pristine aluminum (111) substrate, surface Al atom (bonded to 8 Al, and to Co of the adsorbate; 0.2 Å above the adsorbate-free surface's top heavy atom) beside the adsorbed product of the step CoCp2 → Co(C5H5)* + C5H5*, adsorbate coverage of 0.91 per nm²
functional: r2SCAN+rVV10
remark: the product may have lower forms
minimum bond distance r_min(Al–Al): 2.75 Å
longest Al–Al bond length: 2.96 Å
substrate–adsorbate bond distance d(Al–Co): 2.65 Å